DFT results

Compound	Space group	System	Method	Result
vacancy-ordered double perovskite TiK2Cl6	Fm-3m	gap: G0W0	the Bethe-Salpeter equation (on r²SCAN's bands)	Bethe-Salpeter binding energy Eb of the first singlet exciton 1.653 eV; E(first bright exciton) − E(S1) 444 meV; total oscillator strength of the lowest bright exciton 1.00 per nm³; polarization-maximized oscillator strength of the lowest bright excitonic transition 1.0 per nm³; E(S1) − E(T1) 162.4 meV
hexagonal SnZr2	P6_3/mmc	-	r2SCAN	mean atomic volume 22.1 Å3/atom